{"compound": "anatase TiO₂", "system": "Sc_Ti defect, charge 0, spin 1/2, about C2v symmetry, nucleus: Sc with 6 O at 2.03 to 2.24 Å, part of the defect, 2.24 Å from the atom with the most spin", "method": "DFT-HSE06", "remark": "not checked against measurements; a lower, rearranged state exists", "C_Q(⁴⁵Sc) [MHz]": -13.2, "η_EFG": 0.59}
{"compound": "monoclinic HfO₂", "system": "(Y_Hf–Sc_Hf) defect complex, charge -1, spin 1/2, about C1 symmetry, nucleus: Sc with 7 O at 2.06 to 2.26 Å, part of the defect, 2.15 Å from the atom with the most spin", "method": "DD-PBE0 on HSE06 geometries", "remark": "not checked against measurements; this charge is never the stable one", "C_Q(⁴⁵Sc) [MHz]": 7.81}
{"compound": "orthorhombic Si₂N₂O", "space_group": "#36", "system": "Sc_Si defect, charge 0, spin 1/2, about C1 symmetry, nucleus: Sc with 1 O at 1.87 Å and 4 N at 1.98 to 2.86 Å, part of the defect, 2.19 Å from the atom with the most spin", "method": "r²SCAN on HSE06 geometries", "remark": "not checked against measurements", "C_Q(⁴⁵Sc) [MHz]": -52.8}